Calculated properties

Task: estimate the r2SCAN+rVV10 result for melt-quenched amorphous WO3-PbO-TeO2 (molar ratio 40:36:24) (remark: a learned potential made the glass).
Answer: optical dielectric constant 4.27 and static dielectric constant (electronic + ionic) 21.1

Task: estimate the r2SCAN+rVV10 result for melt-quenched amorphous Si0.72Ca0.17Y0.11O0.91N0.58 (remark: a learned potential made the glass).
Answer: optical dielectric constant 3.23 and static dielectric constant (electronic + ionic) 9.01

Task: estimate the r2SCAN+rVV10 result for melt-quenched amorphous B2O3-SiO2-ZrO2 (molar ratio 29.9:40.3:29.9) (remark: a learned potential made the glass).
Answer: optical dielectric constant 2.70 and static dielectric constant (electronic + ionic) 6.65

Q: What does r2SCAN+rVV10 give for melt-quenched amorphous Hf0.8Al0.2O0.76N0.76 (remark: a learned potential made the glass)?
A: The optical dielectric constant is 5.57 and the static dielectric constant (electronic + ionic) is 23.0.

Task: estimate the r2SCAN+rVV10 result for melt-quenched amorphous Al2O3-Ta2O5 (molar ratio 51:49) (remark: a learned potential made the glass).
Answer: optical dielectric constant 3.51 and static dielectric constant (electronic + ionic) 12.7

Q: What does r2SCAN+rVV10 give for melt-quenched amorphous Se43S31As26 (remark: a learned potential made the glass)?
A: The optical dielectric constant is 6.86 and the static dielectric constant (electronic + ionic) is 9.71.

Q: What does r2SCAN+rVV10 give for amorphous In57Hf24Zn12Ga7 oxide (remark: a learned potential made the glass)?
A: The optical dielectric constant is 4.37 and the static dielectric constant (electronic + ionic) is 18.9.

Task: estimate the r2SCAN+rVV10 result for melt-quenched amorphous Sn0.76Zn0.14In0.1O1.81 (remark: a learned potential made the glass).
Answer: optical dielectric constant 4.39 and static dielectric constant (electronic + ionic) 16.1

Q: What does r2SCAN+rVV10 give for melt-quenched amorphous Al0.72Si0.28O0.82N0.55 (remark: a learned potential made the glass)?
A: The optical dielectric constant is 3.34 and the static dielectric constant (electronic + ionic) is 8.42.

Q: What does r2SCAN+rVV10 give for amorphous In44Ga28Zn28 oxide (remark: a learned potential made the glass)?
A: The optical dielectric constant is 4.21 and the static dielectric constant (electronic + ionic) is 14.4.

Q: What does r2SCAN+rVV10 give for melt-quenched amorphous ZnO-In2O3-SnO2 (31.3 mol% SnO2 and 20.5 mol% In2O3, balance ZnO) (remark: a learned potential made the glass)?
A: The optical dielectric constant is 4.40 and the static dielectric constant (electronic + ionic) is 15.8.

Q: What does r2SCAN+rVV10 give for melt-quenched amorphous Ga2O3-In2O3-SiO2-ZnO (molar ratio 20.4:20.4:40.8:18.3) (remark: a learned potential made the glass)?
A: The optical dielectric constant is 3.34 and the static dielectric constant (electronic + ionic) is 10.9.